Calculated properties

Formula & Symmetry & Case & Functional & Remark & Result \\
\hline
Cs2PbF6 & P-3m1 & at 4.5 GPa & PBEsol & - & min. optical phonon freq. at Γ (imag. as negative) 78.20 cm⁻¹; average high-frequency dielectric constant 2.723; directionally averaged long-wavelength refractive index 1.650; optical birefringence (extraordinary minus ordinary) -0.025 \\
Na₂LaScTe₄ & P2/m, monoclinic & - & r2SCAN+rVV10 & doubtful & electron band mass 0.60 m0 \\
Zn₃S₂Se & R3m, rhombohedral & - & PBEsol & - & cell volume per atom 20.2 Å³/atom \\
ZrIrCoAl & F4̄3m, cubic & +2.4% equibiaxial strain in (001) & MACE-MPA-0 (machine-learned potential) & - & min. optical phonon freq. at Γ (imag. as negative) 142.4 cm⁻¹ \\